Computed values

At the DFT-LDA level, a neutral O interstitial in NbWIrO9 [P3, #143] (36-atom supercell, referenced to the pure elements) (remark: doubtful: it includes the strain energy of another functional's geometry) shows a formation energy E_f of 0.45 eV.

At the HSE06 hybrid DFT level, a neutral Sb-site vacancy in AuBi2Sb [R-3m, #166] (28-atom supercell, referenced to the pure elements) (remark: doubtful: it includes the strain energy of another functional's geometry) shows a formation energy E_f of 0.40 eV.

According to DFT (PBEsol), a neutral As-site vacancy in ordered Ba2AuAs0.5P0.5 [P2/m, #10] (32-atom supercell, referenced to the pure elements) has a formation energy E_f of 2.02 eV.

At the TM level, a neutral Al interstitial in YPdAl [Pnma] (24-atom cell, from the pure elements) (remark: doubtful: it includes the strain energy of another functional's geometry) shows a formation energy E_f of 1.78 eV.

At the SOGGA level, a neutral Sr-site vacancy in Li2SrSe2 [P-3m1, #164] (30-atom supercell, referenced to the pure elements) (remark: doubtful) shows a formation energy E_f of 6.82 eV.

At the HSE06 hybrid DFT level, a neutral Sn vacancy in Cd3SnSe4 [P4/mmm] (32-atom cell, from the pure elements) (remark: doubtful: it includes the strain energy of another functional's geometry) shows a formation energy E_f of 0.58 eV.

According to DFT (PBEsol), a neutral Cd-site vacancy in CsCuCdSe2 [C2/m, #12] (30-atom supercell, referenced to the pure elements) has a formation energy E_f of 1.46 eV.

At the HSE06 hybrid DFT level, neutral interstitial F in ordered CdS0.25Se0.5Te0.25 [R3m, #160] (48-atom supercell, referenced to the pure elements) (remark: doubtful: it includes the strain energy of another functional's geometry) shows a formation energy E_f of -1.51 eV.

According to r2SCAN meta-GGA, a neutral Sr vacancy in SrMg2PtGe [I4mm] (25-atom cell, from the pure elements) has a formation energy E_f of 3.53 eV.

At the DFT (PBEsol) level, a neutral O-site vacancy (2-fold site) in ScNiAlO4 [Imma, #74] (28-atom supercell, referenced to the pure elements) (remark: not the ground state) shows a formation energy E_f of 4.88 eV.

At the HSE06 hybrid DFT level, a neutral Zn vacancy (site 1 of 4) in Zr3PdZn8 [Cm] (36-atom cell, from the pure elements) (remark: doubtful: it includes the strain energy of another functional's geometry) shows a formation energy E_f of 0.85 eV.

According to DFT (PBEsol), a neutral Zn-site vacancy (site 2 of 2) in Ag12Zn3Al [P4/mmm, #123] (32-atom supercell, referenced to the pure elements) has a formation energy E_f of 0.91 eV.

According to r2SCAN meta-GGA, neutral antisite Pd on the Cu sublattice (next to 8 Cu, 2 Pd and 2 Pt) in PtPdCu6 [P4/mmm, #123] (32-atom supercell, referenced to the pure elements) has a formation energy E_f of 0.17 eV.

At the r2SCAN meta-GGA level, neutral antisite Pt on the Zn sublattice in HfRhPtZn [I-4m2, #119] (32-atom supercell, referenced to the pure elements) shows a formation energy E_f of -0.17 eV.

According to DFT (PBEsol), neutral antisite Pd on the Zn sublattice (13-fold site) in HfPdZn4 [P4/mmm, #123] (24-atom supercell, referenced to the pure elements) has a formation energy E_f of -0.94 eV.

According to r2SCAN meta-GGA, a neutral Au-on-Bi antisite (next to 4 Au, 3 Bi and 3 In) in AuInBi [P3m1] (36-atom cell, from the pure elements) (remark: doubtful) has a formation energy E_f of 0.15 eV.